DFT results

| compound | space group | case | functional | remark | nitrogen adsorption energy ΔE_ads per adatom (referenced to ½ N2, negative if favorable, without zero-point correction) [eV] |
|---|---|---|---|---|---|
| tetragonal NbAs (niobium arsenide) | I41md | unsupported (100) film with a thickness of 0.69 nm, made, thickness: 4 atomic layers, adsorbate: N (ordered, top side only), coverage: 2.4 atoms/nm² | PBEsol on rescaled r2SCAN geometries | not checked against measurements | -2.87 |